Computed values

[rev-vdW-DF2] Ni(CO)4 adsorbed on Ni/Si-terminated NiSi(111) precovered with 2.6 N(CH3)2 per nm², 1.16 nm² cell: adsorbate net charge from Bader charge analysis = -0.03 e, work function change upon adsorption, ΔΦ = 0.10 eV, wavenumber of the stiffest harmonic adsorbate mode = 2100 1/cm
[rev-vdW-DF2] adsorbed CCCC(C)O → adsorbed CCCCC + adsorbed O on η2-CuAl(001) with Al/Cu termination, lattice axes labelled so that b < c < a (remark: not checked against measurements; the surface itself rearranges): energy of reaction with all species adsorbed separately = -0.74 eV
[DFT (r2SCAN)] H-decorated V_Si near the HfO2/Si(001) interface, in the silicon, 3.1 Å away from interface 1 with HfO2, top (001) face (remark: one site in one model; includes a wider rearrangement of the stack; its rebonding leaves an atom further out short of a bond; the passivant doesn't stay bonded at the defect; the defect moves or rebonds away from this site; its depth differs with its charge; not checked against measurements): passivation reaction energy ΔEr (products minus reactants, H2 molecules as the atom reservoir, EF at mid-gap of Si) = -0.42 eV
[r²SCAN+rVV10] AlN(0001), with OH on three in four of the top Al atoms and H2O on the rest, after replacing 9.0 OH per nm² by Br, 1.00 nm² cell (remark: a rebuilt layer, which a real surface needn't reach; the polar slab has an unscreened field; the starting surface has a lower form): avg. Bader partial charge, added Br on 1 Al = -0.79 e, mean Br-Al bond length for added bromine bonded to 1 Al = 2.289 Å
[ωB97X-D3(BJ)] the transition state of the gas-phase ligand exchange SnCl4 + SiF4 → SnCl3F + SiClF3, singlet path: breaking tin–chlorine bond distance = 2.56 Å, breaking-bond Sn-Cl MBO = 0.54, breaking silicon–fluorine bond distance = 1.86 Å, breaking-bond Si-F MBO = 0.60, distance between the Sn and F atoms of the bond being made = 2.08 Å, Mayer bond order of the forming Sn-F bond = 0.41
[r²SCAN+rVV10 on r²SCAN geometries] an extra Ag atom in amorphous Si4O5N2, charge 0, mean over cells (remark: not checked against measurements; a learned potential made the glass; charge or spin leaves the guest in some cells): Em for migration 10 Å away from the lowest-energy site = 1.92 eV
[hybrid DFT (HSE06)] monoclinic zirconium dioxide (space group P2_1/c, #14), Hf_Zr-Si_Zr complex, charge -1, spin 1/2, about C1 symmetry, nucleus: O with 1 Si at 1.66 Å, 1 Hf at 2.12 Å and 1 Zr at 2.22 Å, 1.66 Å from the atom with the most spin: isotropic hyperfine interaction with the oxygen-17 nucleus = -63.0 MHz, A_dip(¹⁷O) (A∥ = A_iso + 2A_dip) = -8.77 MHz, e²qQ/h for ¹⁷O = -3.28 MHz, EFG asymmetry parameter η = 0.57, Voronoi spin population of the atom = 0.054 electrons, atomic s spin population ρs (PAW sphere) = 0.007 electrons
[DFT (r2SCAN)] TaN (space group P-6m2), Mn on N's site, rich limits set by the pure elements or spontaneous vacancies, ignoring other compounds (remark: not checked against measurements): heat of solution of bulk manganese at the Ta-rich limit = 5.74 eV, heat of solution of bulk manganese at the N-rich limit = 8.39 eV
[DFT (r2SCAN)] amorphous In-Ga oxide (In:Ga = 3:1), O atom (bonded to 3 In and 1 Ga; 2.82 Å from the defect) at interstitial H (charge -1; as a hydroxyl; nearest metals Ga at 2.4 Å, In at 2.6 Å, In at 2.7 Å, In at 2.8 Å and In at 2.9 Å) (remark: such values missed their lab check; a learned potential made the glass; metals trap two of the electrons, and in HSE06 such forms are almost never as stable as charge +1; includes a lasting rearrangement of the glass; the sign means little, as η is near 1): C_Q(¹⁷O) = -1.96 MHz, EFG asymmetry parameter η = 0.90
[r²SCAN + Landauer transport] W at the Σ17 (410)[001] symmetric tilt CSL boundary in fcc Cu, substitutional (Cu replaced), solute loading 3.79 atoms per nm² (remark: this method missed its lab check on pure metals' clean boundaries; may not be converged): solute contribution to the specific grain boundary resistance = 0.644 fΩ m², AR = 0.773 fΩ m², average electron reflection coefficient = 46.7 %, Landauer conductance per unit cross-sectional area = 0.6050 ×10¹⁵ S/m²
[r²SCAN+rVV10] Mo(110) with no preadsorbed species, band of the C-O stretch of CO bonded to W (2 modes per cell) at the reacting site after the step W(CO)6 → W(CO)5* + CO*, 1.1 nm² surface cell (remark: not checked against measurements; the product may have lower forms): integrated IR absorption intensity per cell, polarised along the surface normal = 690 km/mol
[harmonic transition-state theory on RPBE//rev-vdW-DF2] reaction SiH3N(CH3)2* → N(CH3)2* + SiH3* on Ru/Si-terminated CsCl-type RuSi(110) precovered with 12.3 F per nm², supercell area of 0.97 nm² (remark: the layer has a lower arrangement that the search missed; the surface itself rearranges; counts from the reactant's rearranged layer; the top may be too high, as its layer is in a higher form than the reactant's; may include a further rebuilding of the surface; only an estimate, as no saddle converged; may be too fast, as any rise to the separated fragments isn't counted): decadic logarithm of the reactive sticking coefficient at 300 °C in the absence of blocking by the layer = -66.5
[PBEsol on HSE06 geometries] 4H-SiC (space group P63mc), S on C's site next to S on C's site, 4H polytype, charge +1, spin 1/2, on the hexagonal site of C and the quasi-cubic site of C, about Cs symmetry: total carbon spin population = 0.31 electrons, total sulfur spin population = 0.02 electrons, total silicon spin population = 0.67 electrons
[HSE06+rVV10 on r²SCAN+rVV10 geometries] one Sr atom on free-standing graphene with a six-atom hole (one ring) whose 6 rim atoms each carry one F (remark: the same calculation in r2SCAN+rVV10 missed its lab check): energy at the penetration transition state, referenced to the free atom = -0.84 eV, energy relative to an adatom on the pristine sheet at the transition state for passing through = 0.18 eV
[hybrid DFT (HSE06)] ordered AlSb0.125As0.875 (space group F-43m, #216), C_Al defect, site 16e of an ordered alloy, neighbours 3×As and 1×Sb, ⟨d⟩ = 2.49 Å (remark: a charge may not be stable; this method missed its lab check): minimum stable charge state = -1 e
[r²SCAN + transition-state theory] interstitial molecular H2 in amorphous indium gallium oxide (In:Ga = 1:2), averaged over sites neighbouring voids (remark: a learned potential made the glass; not checked against measurements): log10 of the lowest-barrier hop rate per second for H2 migration, charge 0, at 100 °C = -0.6, log10 of the lowest-barrier hop rate per second for H2 migration, charge 0, at 250 °C = 3.1, log10 of the lowest-barrier hop rate per second for H2 migration, charge 0, at 400 °C = 5.1
[r²SCAN+rVV10] adsorbate-free Ge(001)-(2x1), band of the Ge-B stretch of BH2 bonded to two Ge (the lower in wavenumber of 2 such; one mode per cell) at the reacting site after the step BH3(g) → BH2* + H* (at the two atoms of one dimer (bare Ge and bare Ge)), 2.6 nm² surface cell (remark: not checked against measurements; other bonds also changed, which the equation doesn't show; the product may have lower forms): integrated IR absorption intensity per cell, polarised along the surface normal = 0.2 km/mol
[RPBE//rev-vdW-DF2] Ru(acac)2(CO)2 adsorbed on Al-terminated RuAl(100) precovered with 22.3 Ru per nm², 1.61 nm² cell, acac: acetylacetonate (remark: the same calculation in rev-vdW-DF2 missed its lab check on clean surfaces; the program warned about an electronic state; the search may have missed a lower arrangement of the layer): adsorption energy E_ads (negative = bound) = -1.71 eV
[DFT (r2SCAN)] In on Ta's site in amorphous Ni50Ta50, mean over sites (remark: not checked against measurements; a learned potential made the glass; only 2 sites gave a value; sites were chosen for an easy hop of the host's atom): energy gained on bringing a Ta vacancy from far away to a neighbouring site = 0.55 eV, Em into a neighbouring V_Ta = 0.12 eV
[DFT (r2SCAN)] P42/nmc tetragonal ZrO2:(Sc,H), Sc on 3.12% of cation sites, H on 1.56% of anion sites, zero external stress, random alloy modelled by one Zr31ScO63H SQS (remark: not checked against measurements): orientationally averaged ε∞ = 5.08
[DFT (r2SCAN)] TiSi2 (titanium disilicide) (space group Fddd, #70), self-supporting film (orientation (010), thickness 0.62 nm), shortest axis: a, longest axis: c, atomic layers: 9, termination: Si on both faces (cut 0.72 Å above the next Ti layer), top-face adsorbate: ordered N, coverage: 4.9 atoms/nm² (remark: this method missed its lab check on elements' work functions; partly reconstructed from the ideal cut): work function Φ averaged over both faces = 5.11 eV
[r²SCAN+rVV10] Hf0.25Zr0.75O2 (polar orthorhombic Pca2₁) doped with Sr on 3.12% of the cation sublattice and charge-balanced by vacancies on 1.56% of O sites, σ = 0, Zr24Hf7SrO63 SQS (one configuration), homogeneous P reversal through P4_2/nmc (remark: this method missed its lab check; real films switch at far lower fields): forward intrinsic coercive field (maximum-slope estimate from the switching path) = 9.8 MV/cm, Ec,int from the path's maximum slope, backward direction = 5.9 MV/cm
[PW6B95-D3(BJ)//ωB97X-D3(BJ)] the gas-phase ligand exchange Ni(acac)2 + Al(CH3)2Cl → Ni(acac)Cl + Al(acac)(CH3)2, acac: acetylacetonate (remark: not checked against measurements; a ground state's spin is unsure): ΔrH(298 K) = -67.7 kJ mol⁻¹
[ωB97M-V/SMD//B3LYP-D4] first transition state in the aqueous cleavage of the Si-Si bond of SiF-Si across the dimer of a nine-atom cage cut from Si(100) and capped with H (a cluster model of silicon) by water, 3 further explicit waters, in pure water, associative path; at this point: Si-O forms and H transfer: Wiberg bond order (WBO) of the silicon–silicon bond to the leaving group = 0.78, charge of the central Si in Knizia's intrinsic atomic orbital scheme = 0.79 e, intrinsic atomic orbital (IAO) charge of the departing silicon = -0.07 e, Wiberg index of the developing Si···O bond = 0.50
[r²SCAN+rVV10] (101) surface of α-cristobalite SiO2 with 4.9 Q³ silanols/nm², loss peak (mostly the O-H stretch of weakly hydrogen-bonded OH bonded to Si) in the infrared difference spectrum (after less before, reacting groups only, field normal to the surface, 20 cm-1 line width) of the step O-Ru(C5H5)* + H2O → O-Ru(OH)* + CpH (earlier: RuCp2 binds at O-H and loses Cp as CpH), 1.6 nm² surface cell (remark: not checked against measurements; the product may have lower forms): IIR lost per cell (one line of equal height) = 1.8 km/mol
[hybrid DFT (HSE06)] α-aluminum oxide (space group R-3c, #167), Cl_O-Y_Al complex, charge 0, spin 1/2, about C1 symmetry, nucleus: Cl with 3 Al at 2.12 to 2.24 Å and 1 Y at 2.44 Å, part of the defect, 2.44 Å from the atom with the most spin (remark: this charge is never the stable one; the isotropic part lacks core polarization; in a test radical the isotropic part was over 25% off the all-electron value): smallest-magnitude principal value of the ³⁵Cl hyperfine tensor = 8.56 MHz, principal component of A(³⁵Cl) with the second-largest magnitude = 11.7 MHz, ³⁵Cl A-tensor eigenvalue with the largest absolute value = 12.2 MHz
[DFT (r2SCAN)] cubic ZnS (F-43m) with In at 6.25% of the Zn positions and a dopant density of 1.6 × 10²¹ /cm³, periodic dopants in the neutral charge state, lattice vectors of the r2SCAN-relaxed undoped host (remark: not checked against measurements): direction-averaged linear strain of the lattice at zero stress = 0.975 %, relative change in lattice parameter per unit dopant concentration = 6.11 Å³, theoretical bandgap shift caused solely by the dopants' lattice strain = -0.135 eV
[ωB97X-D3(BJ)] SiHBr3 + H2 → SiH2Br2 + HBr (gas-phase protonolysis): entropy of the singlet transition state relative to the separated reactants at 298 K and 1 bar = -103.5 J/(mol K), zero-point energy correction to the activation enthalpy from separated reactants (singlet pathway) = 9.5 kJ mol⁻¹
[DFT (r2SCAN)] O vacancy with added 2 F near the interface of SiO2 on Si0.75Ge0.25(001) strained to Si, 1.8 Å into the a-SiO2 from interface 1 (remark: one site in one model; its depth differs with its charge; not checked against measurements): passivation reaction energy Er (products minus reactants) using F2 molecules as the reference, with the Fermi level halfway between the Si0.75Ge0.25 band edges = -9.12 eV, passivation reaction energy (negative if exothermic) from 2 HF, releasing H2 (Fermi level at mid-gap of Si0.75Ge0.25) = -3.49 eV
[harmonic transition-state theory on RPBE//rev-vdW-DF2] IrF6* → IrF5* + F* on Ir(111) precovered with 4.8 C2H5/nm², supercell area of 1.03 nm² (remark: may be too fast, as any rise to the separated fragments isn't counted): log10(kf/s⁻¹) at 200 °C = 2.8, log10(kf/s⁻¹) at 300 °C = 4.4, log10(kf/s⁻¹) at 400 °C = 5.6, decadic logarithm of the reactive sticking coefficient at 300 °C in the absence of blocking by the layer = -11.9
[hybrid DFT (HSE06)] interstitial O near the interface of HfO2 on GaN(0001), 1.0 Å into the amorphous HfO2 from interface 1, the Ga face, (0001), of GaN against HfO2, bonded to 2 Ga + 1 N at charge +2, bonded to 1 Ga + 2 Hf at charge -2 (remark: one site in one model; a metastable level; its depth differs with its charge; this method missed its lab check): defect transition level (+2/+1) above EV of GaN = 0.65 eV, trap level (+2/+1) below EC of GaN = 2.56 eV, thermodynamic transition level ε(+2/+1) relative to the valence band maximum of amorphous HfO2 = 1.65 eV, trap depth below the conduction band of amorphous HfO2, +2/+1 transition = 3.90 eV
[r²SCAN+rVV10] Ge4Se3S (space group P-1), Co on Ge's site, an ordered alloy, on the 2i site with 1 S + 2 Se neighbours at a mean 2.53 Å: Bader charge of the Co atom in charge state 0 = 0.82 e, Bader charge of the Co atom in charge state -1 = 0.56 e